Computed values

With Boltzmann equation in r2SCAN, we obtain for Ga5As3Te3 (Cm) (temperature: 750) a directionally averaged lattice thermal conductivity κL at 750 K from the r2SCAN phonon BTE of 3.05 W/m-K, a lowest principal lattice thermal conductivity at 750 K from the phonon Boltzmann equation with r2SCAN force constants of 2.75 W/m-K, a r2SCAN Boltzmann-transport lattice thermal conductivity anisotropy (highest/lowest direction) at 750 K of 1.17, an average phonon linewidth-to-frequency ratio at 750 K from the Boltzmann transport equation with r2SCAN of 2.24 % and a fraction of the phonon thermal conductivity carried by interband tunneling at 750 K (r2SCAN BTE) of 4.16 %.
With Boltzmann equation in r2SCAN+rVV10, we obtain for SrCaSn (Pnma) (temperature: 750) a directionally averaged lattice thermal conductivity κL at 750 K from the r2SCAN phonon BTE of 0.87 W/m-K, a lowest principal lattice thermal conductivity at 750 K from the phonon Boltzmann equation with r2SCAN force constants of 0.80 W/m-K, a r2SCAN Boltzmann-transport lattice thermal conductivity anisotropy (highest/lowest direction) at 750 K of 1.17, an average phonon linewidth-to-frequency ratio at 750 K from the Boltzmann transport equation with r2SCAN of 4.00 % and a fraction of the phonon thermal conductivity carried by interband tunneling at 750 K (r2SCAN BTE) of 17.11 %.